Calculated properties

Compound	Symmetry	Functional	Remark	Enthalpy of formation [eV/atom]
Ti4IrAu	No. 123	BLYP	doubtful: it includes the strain energy of another functional's geometry	-0.53
TiNb2Mo5	No. 139	hybrid DFT (HSE06)	-	-0.09
TiWP2	No. 164	DFT (PBEsol)	-	-0.87
LaCo2Ga5	No. 71	r2SCAN+rVV10	-	-0.43
InGa3Se4	No. 10	r2SCAN+D3(BJ)	-	-0.66
TaMo3C4	No. 221	hybrid DFT (HSE06)	doubtful: it includes the strain energy of another functional's geometry	-0.04
KPbF2Br	No. 63	hybrid DFT (HSE06)	-	-2.23
Ge4Te3Se	No. 166	r2SCAN+rVV10	doubtful: it includes the strain energy of another functional's geometry	-0.07
CsCOF3	No. 14	DFT (PBEsol)	-	-2.08
In2Ga4Te3S3	No. 8	PET-OMat-S+D3(BJ) (machine-learned potential)	-	-0.44
Mo12SnPb3	No. 202	PET-OMat-S (machine-learned potential)	-	0.37
gamma-TaNO	-	DFT (LDA)	-	-2.42